First-principles data

HSE06 on r2SCAN geometries run on amorphous In-Ga-Zn oxide (In:Ga:Zn = 2:1:3), Zn atom (bonded to 4 O; 2.18 Å from the defect) at an O vacancy (charge +2; the missing O was bonded to 1 In, 1 Ga and 2 Zn; nearest metals Zn at 2.2 Å, Ga at 2.3 Å, Zn at 2.4 Å, In at 2.6 Å and Zn at 3.4 Å) (remark: such values missed their lab check; a learned potential made the glass) finished: C_Q (e²qQ/h) of ⁶⁷Zn = 22.2 MHz
LDA on rescaled PBEsol geometries run on W (tungsten) [Im3̄m], [011̄] step (for a miscut toward (111)) on the (211) surface, unreconstructed, one layer high, from the vicinal (855) surface with terraces 11.8 Å wide (remark: such dipoles came out smaller than the few measured ones) finished: step-edge dipole p_step per unit cell along the step (positive if the work function drops) = 0.159 D
optB88-vdW//rev-vdW-DF2 run on dissociation of adsorbed AlCl₂ into AlCl* and Cl* on Al-terminated Ni₂Al₃(101̄1) (remark: the same calculation in rev-vdW-DF2 missed its lab check) finished: ETS − EIS, with the adsorbed reactant as initial state = 0.20 eV
HSE06 on r2SCAN geometries run on amorphous In-Ga-O with In:Ga = 1:2, O atom (bonded to 3 Ga; 3.95 Å from the defect) at interstitial H (charge -1; as H on metal; nearest metals Ga at 1.6 Å, In at 2.5 Å, Ga at 2.7 Å, Ga at 2.8 Å and In at 3.5 Å) (remark: such values missed their lab check; a learned potential made the glass; usually not the lowest form at this charge; includes a lasting rearrangement of the glass) finished: C_Q(¹⁷O) = 4.33 MHz
RPBE//r2SCAN+rVV10 run on initially bare monoclinic ZrO2(-111), after adsorbing 3.0 HCl per nm², 1.33 nm² cell (remark: a rebuilt layer, which a real surface needn't reach) finished: shift of the vacuum level from the unmodified surface, relative to the potential deep in the slab = 0.41 eV
RPBE//rev-vdW-DF2 run on the reaction CHOH* → CH* + OH* on Rh(100) finished: ETS − EIS, with the adsorbed reactant as initial state = 0.64 eV
LAK on r2SCAN geometries run on amorphous In-Ga-Zn oxide (In:Ga:Zn = 1:1:2), O atom (bonded to 1 Ga and 3 Zn; 3.55 Å from the defect) at two interstitial H from a split H2 (charge 0; as one H on metal and a hydroxyl; the metals nearest to either H are Zn at 1.6 Å, Zn at 2.5 Å, In at 2.6 Å, In at 2.6 Å and In at 2.8 Å) (remark: such values missed their lab check; a learned potential made the glass; the sign means little, as η is near 1) finished: C_Q(¹⁷O) = -1.12 MHz
r2SCAN+rVV10 run on CoCp(CO)2 adsorbed on bare GaN(10-10), coverage 1.01 per nm², intact finished: shortest Co_ads–Ga_surf bond distance = 2.44 Å, shortest O_ads–Ga_surf bond distance = 2.15 Å, shortest C_ads–N_surf bond distance = 1.38 Å, largest change in Co-C bond length on adsorption = 0.213 Å, largest change in C-O bond length on adsorption = 0.112 Å, largest Δd(C-C) on adsorption = 0.018 Å
PBE0-D3(BJ) on r2SCAN+rVV10 geometries run on vitreous GeS₂, reaction S-S + H2O → S-OH + H-S of one molecule with one S-S bond, at one 2.02 Å bond picked as typical, with the attacked S bonded to 1 S and 1 Ge, and the leaving S to 1 S and 1 Ge at an angle of 105° to the bond (remark: a learned potential made the glass; the highest of 2 saddles) finished: theoretical zone-center band gap of the transition-state supercell = 2.99 eV
RPBE//r2SCAN+rVV10 run on (100)-oriented HfF₄ surface, ligand transfer F* + Al(C2H5)3 → C2H5* + AlF(C2H5)2, which hands C2H5 to a top Hf atom (originally bonded to 6 F), 1.52 nm² cell (remark: not checked against measurements) finished: initial-state adsorption energy E_ads (negative values indicate binding) = 0.21 eV, net reaction energy including product desorption, relative to the separated reactants = 0.33 eV, reaction energy from the separated reactants to the adsorbed products, before desorption = -0.17 eV, energy change on desorption of the gaseous product = 0.50 eV, overall reaction energy for the lowest-energy surface structure found, separated reactants to separated products = 0.46 eV
HSE06-D3(BJ)//r2SCAN+rVV10 run on β-Si₃N₄(0001) terminated with 6.0 NH₂ and 6.0 NH groups per nm², reaction Ga-N-H* + SiH2Cl2 → Ga-N-SiH2Cl* + HCl (next cycle's ligand exchange; following N-H* + GaMe3 → N-GaMe2* + CH4 and then N-GaMe2* + NH3 → N-GaMe(NH2)* + CH4 and then N-GaMe(NH2)* + NH3 → N-Ga(NH2)2* + CH4; the grafted Ga is bonded to one N and one NH2 of the surface), 1.50 nm² cell finished: theoretical pre-reaction bandgap of the thin slab with surface states included = 4.24 eV, position of the slab's highest filled level on the vacuum scale prior to the reaction step = -5.10 eV, energy of the slab's lowest unoccupied state relative to the vacuum level before reaction = -0.86 eV, theoretical E_LUMO − E_HOMO of the thin slab after the step (surface states counted, any volatile product removed) = 4.52 eV, top of the slab's occupied states referenced to vacuum after the step once any gaseous product has left = -5.58 eV, lowest unoccupied eigenvalue of the final-state slab (E_vac = 0, any gas-phase product removed) = -1.06 eV
r2SCAN+rVV10 on r2SCAN geometries run on interstitial Ni in amorphous InGaZnO₄, mean over cells' lowest sites (remark: not checked against measurements; a learned potential made the glass) finished: charge-state transition level (3+/2+) referenced to the VBM = 0.33 eV
r2SCAN+rVV10 run on SiO₂(101) (α-cristobalite, 4.9 single silanols/nm²), band of the bend of CH bonded to two C and Ru (mixed with the wag of CH2 bonded to two C; the 3rd highest in wavenumber of 8 such; one mode per cell) at the reacting site after the step Ru(chd)(CO)3 → Ru(chd)(CO)2* + CO (chd = 1,3-cyclohexadiene), 1.6 nm² cell (remark: such values missed their lab check in r2SCAN+rVV10; the product may have lower forms) finished: harmonic frequency = 1157 cm⁻¹
transition-state theory with Eckart tunneling on r2SCAN-D4//ωB97X-D3(BJ) run on the gas-phase abstraction Ru(CH3)Cp(CO)2 + CH3 → Ru(CH2)Cp(CO)2 + CH4 (remark: not checked against measurements) finished: log10 of the high-pressure-limit rate constant (cm³ molecule⁻¹ s⁻¹) at 100 °C = -16.8, log10 of the high-pressure-limit rate constant (cm³ molecule⁻¹ s⁻¹) at 200 °C = -16.2, log10 of the high-pressure-limit rate constant (cm³ molecule⁻¹ s⁻¹) at 300 °C = -15.7, log10 of the high-pressure-limit rate constant (cm³ molecule⁻¹ s⁻¹) at 400 °C = -15.3
ωB97M-V/C-PCM//B3LYP-D4 run on aqueous Sn(OH)₃-OSn(OH)₃ + H₃PO₄ reaction (Sn–O cleavage, SnO₂ cluster model), no further explicit waters, etchant at 1 mol/L, a path on which the metal first binds the new group (remark: this method missed its lab check; includes the metal's uptake of water; the metal may hold too few waters; forms with a further bridge, which can be much lower, were left out) finished: ΔG of INT3 vs. separated reactants (bond intact, new ligand other than H2O on the metal, 25 °C) = -20.1 kJ mol⁻¹, relative free energy of the product complex (PC) at 25 °C, with the sum of the isolated reactants set to zero = 16.2 kJ mol⁻¹
r2SCAN+rVV10 run on OSG (SiCOH) with one methyl group per three Si atoms (modeled as Si₃₀C₁₀O₅₅H₃₀), reaction Si-O + H2S → Si-SH + H-O of one molecule with one Si-O bond, at one 1.63 Å bond picked for a low transition state, with the attacked Si bonded to 4 O, and the leaving O to 2 Si at an angle of 126° to the bond, at the transition state (remark: the glass is a bond-switching model) finished: partial charge of the attacked silicon from Bader analysis = 3.16 e, QTAIM charge of the leaving O atom = -1.53 e, Bader charge on the S atom of the molecule = -0.42 e, net Bader charge on the transferring H = 0.47 e
ωB97X-D3(BJ) run on the transition state of the gas-phase oxidative addition Rh(MeCp) + CH4 → RhH(MeCp)(CH3), triplet path, step 2 of 2 finished: length of the C–H bond that is cleaved in the reaction = 1.86 Å, C–H Mayer BO (bond cleaved in the reaction) = 0.25, Rh–C separation for the bond created by the reaction = 2.06 Å, Mayer bond index of the Rh-C bond that the reaction creates = 0.87, Rh–H separation for the bond created by the reaction = 1.55 Å, Mayer bond index of the Rh-H bond that the reaction creates = 0.74
TASK run on oxygen vacancy with added NH near the interface of orthorhombic HfO₂(100) on amorphous SiO₂, 0.7 Å into the orthorhombic HfO2 from interface 1 (remark: one site in one model; a metastable level in HSE06; the same calculation in HSE06 missed its lab check) finished: position of the +1/0 level above the valence-band top of orthorhombic HfO₂ = 1.20 eV
HSE06 on r2SCAN geometries run on amorphous In-Zn oxide (In:Zn = 1:3), O atom (bonded to 3 In; to 3 In and 1 Zn without the defect; 3.95 Å from the defect) at interstitial H (charge -1; as a hydroxyl; nearest metals Zn at 2.3 Å, Zn at 2.4 Å, Zn at 2.4 Å, In at 2.7 Å and Zn at 2.8 Å) (remark: such values missed their lab check; a learned potential made the glass; it may ionize in a larger cell; metals trap two of the electrons, and in HSE06 such forms are almost never as stable as charge +1; includes a lasting rearrangement of the glass) finished: C_Q(¹⁷O) = -3.05 MHz
HSE run on bixbyite indium sesquioxide, nitrogen-for-oxygen substitution paired with a zinc-for-indium substitution, charge +2, spin 1, on the In site with 6 O at a mean 2.19 Å, about C1 symmetry, nucleus: In with 5 O at 2.09 to 2.19 Å, 3.4 Å from the atom with the most spin (remark: the isotropic part lacks core polarization) finished: isotropic hyperfine coupling constant a_iso for ¹¹⁵In = 1.50 MHz, axial hyperfine parameter b for indium-115 (with A∥ = a + 2b) = 2.73 MHz
harmonic transition-state theory on optB88-vdW//rev-vdW-DF2 run on reaction Ir(EtCp)(chd)* → Ir(chd)* + (EtCp)* on Ir(111) precovered with 3.7 NH per nm², 1.61 nm² cell, chd: 1,3-cyclohexadiene (remark: the same calculation in rev-vdW-DF2 missed its lab check on clean surfaces' barriers; the layer has a lower arrangement that the search missed; the search may have missed a lower arrangement of the layer; any barrier to entering the layer is left out; DFT didn't follow the whole path; the saddle is mainly another motion than the bond's breaking; may be too fast, as any rise to the separated fragments isn't counted) finished: log10 γ (reaction probability per gas-phase collision with the surface, no blocking by the layer, 300 °C) = -6.0
LAK on r2SCAN geometries run on amorphous In-Zn-O with In:Zn = 1:5, O atom (bonded to 3 Zn; to 4 Zn without the defect; 1.71 Å from the defect) at an O vacancy holding two H (charge +2; as one H on metal and a hydroxyl; the missing O was bonded to 4 Zn; nearest metals Zn at 1.9 Å, Zn at 2.0 Å, Zn at 2.2 Å, Zn at 2.4 Å and Zn at 2.7 Å) (remark: such values missed their lab check; a learned potential made the glass) finished: C_Q(¹⁷O) = 3.77 MHz
B3LYP-D4/C-PCM with no outer waters run on [Zr(C₃H₄O₃)(H₂O)₆]²⁺(aq), square antiprismatic, singlet, ligand bound by 1 alcohol O and 1 carboxyl O; ligand, in any protonation state: L-lactate finished: internuclear distance between the most positively charged H and the O bonded to it = 0.972 Å, vibrational zero-point energy = 583.7 kJ mol⁻¹, coordination number of Zr = 8
RPBE//rev-vdW-DF2 run on Al(N(CH3)2)3 adsorbed on Al/Ni-terminated NiAl(110) precovered with 3.0 (Cp) per nm², 1.64 nm² cell (remark: the same calculation in rev-vdW-DF2 missed its lab check on clean surfaces) finished: Ead (negative = bound) = 0.52 eV